AlN (aluminum nitride), (Zn_{Al} + H_{i}) complex, charge 0, C3v symmetry, local vibrational mode: the only one, mainly a stretch of N-H by DFT (r2SCAN) -> KE(defect H)/KE(mode) 0.95, normalized kinetic energy distribution (KED) weight in the mode for a neighboring N atom 1.01 Å away from the defect's H 0.05, angle between the c axis and the displacement of the defect H atom 0 °
cubic Sc2O3 in Ia-3, (N_{O} + V_{Sc}) complex, charge +2, C1 symmetry, local vibrational mode: the highest of 3 by DFT (r2SCAN) -> KE(defect N)/KE(mode) 0.51, normalized kinetic energy distribution (KED) weight in the mode for a neighboring O atom 1.26 Å away from the defect's N 0.34, normalized kinetic energy distribution (KED) weight in the mode for a neighboring O atom 1.27 Å away from the defect's N 0.14, angle between ⟨111⟩ and the displacement of the defect N atom 11 °
monoclinic HfO2, (Ba_{Hf} + C_{O}) complex, charge +2, at a 3-fold site of O, C1 symmetry, local vibrational mode: the 2nd highest of 3, mainly a stretch of O-C by DFT (r2SCAN) (remark: the structure may be metastable in r2SCAN) -> KE(defect C)/KE(mode) 0.68, normalized kinetic energy distribution (KED) weight in the mode for a neighboring O atom 1.33 Å away from the defect's C 0.28, normalized kinetic energy distribution (KED) weight in the mode for a neighboring O atom 1.29 Å away from the defect's C 0.03
diamond cubic Si in Fd-3m, interstitial H next to interstitial O, charge +1, Cs symmetry, local vibrational mode: the 3rd highest of 4, shared by the defect's O and H by DFT (r2SCAN) -> KE(defect O)/KE(mode) 0.53, KE(defect H)/KE(mode) 0.26, fractional contribution to the mode kinetic energy from a Si neighbour 1.58 Å away from the H of the defect 0.15, fractional contribution to the mode kinetic energy from a Si neighbour 1.66 Å away from the O of the defect 0.04, angle between ⟨111⟩ and the displacement of the defect O atom 14 °
GaN (gallium nitride), (B_{Ga} + Mg_{Ga}) complex, charge -1, C1 symmetry, local vibrational mode: the 7th highest of 8, in a phonon gap by DFT (r2SCAN) -> KE(defect B)/KE(mode) 0.24, normalized kinetic energy distribution (KED) weight in the mode for a neighboring N atom 1.69 Å away from the defect's B 0.17, normalized kinetic energy distribution (KED) weight in the mode for a neighboring N atom 1.67 Å away from the defect's B 0.13, normalized kinetic energy distribution (KED) weight in the mode for a neighboring N atom 1.71 Å away from the defect's B 0.13, normalized kinetic energy distribution (KED) weight in the mode for a neighboring N atom 1.59 Å away from the defect's B 0.11, angle between the c axis and the displacement of the defect B atom 51 °
2H-WSe2 in P6_3/mmc, (O_{Se} + V_{W}) complex, 2H polytype, at the measured lattice, charge 0, Cs symmetry, local vibrational mode: the 4th highest of 4, mostly of atoms other than the defect's O, in a phonon gap by DFT (r2SCAN) (remark: the ground state's spin is unsure) -> fractional contribution to the mode kinetic energy from a W neighbour 1.95 Å away from the O of the defect 0.23, fractional contribution to the mode kinetic energy from a W neighbour 1.96 Å away from the O of the defect 0.23, fraction of the mode's kinetic energy on a nearby Se atom (largest contribution among 3 such atoms) 0.09, fraction of the mode's kinetic energy on a nearby Se atom (2nd largest contribution among 3 such atoms) 0.08, mode kinetic energy fraction on the 3rd-largest contributor of 3 nearby Se atoms 0.06
zinc-blende SiGe, (B_{Si} + V_{Si}) complex, an ordered alloy, charge -1, Cs symmetry, local vibrational mode: the 2nd highest of 3 by DFT (r2SCAN) (remark: another spin is lower in r2SCAN) -> KE(defect B)/KE(mode) 0.93, greater of the fractional contributions to the mode kinetic energy from the 2 Ge neighbours 2.15 Å away from the B of the defect 0.03, squared amplitude of the normalised mass-weighted eigenvector on a Ge atom 2.15 Å from the defect B, smaller of 2 such values 0.03, angle between ⟨110⟩ and the displacement of the defect B atom 0 °
alpha-Al2O3 in R-3c, C on Al's site next to Zn on Al's site, charge +2, C1 symmetry, local vibrational mode: the 3rd highest of 3, mostly of atoms other than the defect's C by DFT (r2SCAN) -> normalized kinetic energy distribution (KED) weight in the mode for a neighboring O atom 1.31 Å away from the defect's C 0.34, normalized kinetic energy distribution (KED) weight in the mode for a neighboring O atom 1.30 Å away from the defect's C 0.32, normalized kinetic energy distribution (KED) weight in the mode for a neighboring O atom 1.28 Å away from the defect's C 0.32
β-Si3N4, (Mg_{Si} + V_{N}) complex, charge -1, Cs symmetry, local vibrational mode: the 2nd highest of 2, mostly of atoms other than the defect's Mg by DFT (r2SCAN) (remark: may lie within the host's longitudinal optical band) -> fraction of the mode's kinetic energy on an N atom 1.94 Å from the defect's Mg (larger fraction of 2 such atoms) 0.41, fractional contribution to the mode's kinetic energy from the smaller contributor of 2 nitrogen atoms 1.94 Å from the defect's magnesium 0.29, normalized kinetic energy distribution (KED) weight in the mode for a neighboring N atom 1.96 Å away from the defect's Mg 0.02
MgO (magnesium oxide), (B_{Mg} + V_{O}) complex, charge +3, Cs symmetry, local vibrational mode: the 3rd highest of 4, mostly of atoms other than the defect's B by DFT (r2SCAN) -> fraction of the mode's kinetic energy on an O atom 1.41 Å from the defect's B (larger fraction of 2 such atoms) 0.33, fractional contribution to the mode's kinetic energy from the smaller contributor of 2 oxygen atoms 1.41 Å from the defect's boron 0.33, normalized kinetic energy distribution (KED) weight in the mode for a neighboring O atom 1.40 Å away from the defect's B 0.29, KE(defect B)/KE(mode) 0.03
cassiterite (SnO2), H_{i}, charge +1, Cs symmetry, local vibrational mode: the 2nd highest of 3, a bend or wag of H across its bond to O by DFT (r2SCAN) -> KE(defect H)/KE(mode) 0.96, normalized kinetic energy distribution (KED) weight in the mode for a neighboring O atom 0.99 Å away from the defect's H 0.03, angle between the c axis and the displacement of the defect H atom 90 °
cubic Y2O3 in Ia-3, Al on Y's site next to Zr on Y's site, charge -1, C1 symmetry, local vibrational mode: the only one found about its light atoms, mainly a stretch of O-Al by DFT (r2SCAN) (remark: the structure may be metastable in r2SCAN) -> normalized kinetic energy distribution (KED) weight in the mode for a neighboring O atom 1.82 Å away from the defect's Al 0.47, KE(defect Al)/KE(mode) 0.23, normalized kinetic energy distribution (KED) weight in the mode for a neighboring O atom 1.85 Å away from the defect's Al 0.03, angle between ⟨110⟩ and the displacement of the defect Al atom 20 °
zinc-blende GaAs in F-43m, N on As's site next to interstitial H, charge +1, C3v symmetry, local vibrational mode: the 4th highest of 4 by DFT (r2SCAN) -> KE(defect N)/KE(mode) 0.81, KE(defect H)/KE(mode) 0.06, greater of the fractional contributions to the mode kinetic energy from the 2 Ga neighbours 2.07 Å away from the N of the defect 0.04, squared amplitude of the normalised mass-weighted eigenvector on a Ga atom 2.07 Å from the defect N, smaller of 2 such values 0.04, fractional contribution to the mode kinetic energy from a Ga neighbour 2.08 Å away from the N of the defect 0.04, angle between ⟨111⟩ and the displacement of the defect N atom 0 °
4H-SiC, (C_{i} + C_{i}) complex, 4H polytype, charge +2, Cs symmetry, local vibrational mode: the highest of 4, shared by the defect's C and C by DFT (r2SCAN) -> mode kinetic energy fraction on one of the two defect C atoms 0.61, modal KE fraction on the other defect C 0.28, modal kinetic energy fraction (one C at 1.36 Å from the defect C) 0.09, inclination to the c axis of the motion of one atom of the defect's carbon pair 36 °
ZnO (zinc oxide), (H_{i} + H_{i}) complex, charge 0, C3v symmetry, local vibrational mode: the 2nd highest of 3, mainly a rattling of the whole H2 molecule, 2-fold degenerate by DFT (r2SCAN) -> mode kinetic energy fraction on one of the two defect H atoms 0.76, modal KE fraction on the other defect H 0.19
bixbyite In2O3, (Al_{In} + H_{i}) complex, charge +1, C1 symmetry, local vibrational mode: the 3rd highest of 4, a bend or wag of H across its bond to O by DFT (r2SCAN) -> KE(defect H)/KE(mode) 0.93, normalized kinetic energy distribution (KED) weight in the mode for a neighboring O atom 0.98 Å away from the defect's H 0.03, angle between ⟨110⟩ and the displacement of the defect H atom 9 °
beta-Ga2O3, C_{O}, charge +4, at a 4-fold site of Ga and a 3-fold site of O, C1 symmetry, local vibrational mode: the 3rd highest of 3 found about its light atoms, mostly of atoms other than the defect's C by DFT (r2SCAN) (remark: further local modes may be missing) -> normalized kinetic energy distribution (KED) weight in the mode for a neighboring O atom 1.30 Å away from the defect's C 0.37, normalized kinetic energy distribution (KED) weight in the mode for a neighboring O atom 1.29 Å away from the defect's C 0.32, normalized kinetic energy distribution (KED) weight in the mode for a neighboring O atom 1.28 Å away from the defect's C 0.31
HfZrO4 (hafnium zirconium oxide) in Pc, (V_{O} + H_{i}) complex, polar orthorhombic phase, Hf and Zr in alternate (001) planes, charge +1, at a 3-fold site of O, C1 symmetry, local vibrational mode: the highest of 3 by DFT (r2SCAN) (remark: the H fills the vacancy; the structure may be metastable in r2SCAN) -> KE(defect H)/KE(mode) 0.97
2H-MoS2 in P6_3/mmc, (C_{S} + Cl_{S}) complex, 2H polytype, at the measured lattice, charge -1, C3v symmetry, local vibrational mode: the highest of 2, 2-fold degenerate by DFT (r2SCAN) -> KE(defect C)/KE(mode) 0.94
quartz (SiO2) in P3_221, (C_{O} + N_{O}) complex, charge +1, C1 symmetry, local vibrational mode: the 2nd highest of 2, in a phonon gap by DFT (r2SCAN) (remark: may lie within the host's longitudinal optical band) -> KE(defect C)/KE(mode) 0.59, KE(defect N)/KE(mode) 0.26, fractional contribution to the mode kinetic energy from a Si neighbour 1.94 Å away from the C of the defect 0.05, angle between the c axis and the displacement of the defect C atom 52 °
2H-WS2, (V_{S} + H_{i}) complex, 2H polytype, at the measured lattice, charge +1, C3v symmetry, local vibrational mode: the 2nd highest of 2, 2-fold degenerate by DFT (r2SCAN) -> KE(defect H)/KE(mode) 0.99
sinoite (Si2N2O), (V_{O} + H_{i}) complex, charge +1, Cs symmetry, local vibrational mode: the highest of 2 by DFT (r2SCAN) (remark: the H fills the vacancy) -> KE(defect H)/KE(mode) 0.92
rhombohedral AlLaO3 in R-3c, (V_{O} + H_{i}) complex, charge +1, C2 symmetry, local vibrational mode: the 2nd highest of 3 by DFT (r2SCAN) (remark: the H fills the vacancy) -> KE(defect H)/KE(mode) 0.95, angle between the c axis and the displacement of the defect H atom 89 °
CuAu-I ordered GaInAs2 in P-4m2, O_{As}, In and Ga in alternate (001) planes (the real alloy is mostly random), charge +1, Cs symmetry, local vibrational mode: the 2nd highest of 2 by DFT (r2SCAN) -> KE(defect O)/KE(mode) 0.94, angle between the c axis and the displacement of the defect O atom 90 °